According to PBE+D3(BJ), trigonal Ga2SeS [P3m1] (ordered P3m1 structure with 17% unlike-atom pairs) has an average volume per atom of 23.1 Å³ per atom.
According to SCAN, monoclinic Ta2Pt2S5Se3 [Pm] has a theoretical band gap E_g of 0.00 eV.
At the GGA-PBE level, orthorhombic Ag5CuIn2 [Pmm2] (uniaxially strained by +2% along [010]) shows a D(E) averaged from about 0.2 eV below to about 0.2 eV above E_F of 0.340 states/eV per atom, an E_strain of 1.556 meV atom⁻¹ and a uniaxial tensile stress (negative in compression) of 0.932 GPa.
As measured, unstrained AlP (cubic, F-43m) has a smallest direct gap of 3.6 eV (4.2 K, at Γ point). According to HSE, zinc-blende aluminum monophosphide [F-43m] ((110) in-plane biaxial strain of -0.5%) has a theoretical smallest valence-to-conduction band gap at the same k-point of 4.251 eV.